First-principles data

formula & case & functional & remark & Arrhenius E$_{a}$ of the reaction from the adsorbed state at 250 °C [eV] & base-10 logarithm of the unimolecular rate constant from the adsorbed state in s⁻¹ at 250 °C & base-10 logarithm of the reverse rate coefficient in s⁻¹ at 250 °C & log10 of the reaction probability at 250 °C \\
\hline
methylated a-SiO$_{2}$ (SiOCH model) with 2.8 Si-CH$_{3}$ and 1.4 OH per nm² & reaction OH* + OctSH → C8H17S* + H2O (OctSH = 1-octanethiol), supercell area 2.90 nm², p$_{gas}$ = 10 Pa & transition-state theory on optB88-vdW//r²SCAN+rVV10 & r2SCAN+rVV10 missed its lab check on sticking probabilities; one patch of a glass that a learned potential made; the slab may have a lower form & 1.48 & -3.1 & 5.7 & -12.0 \\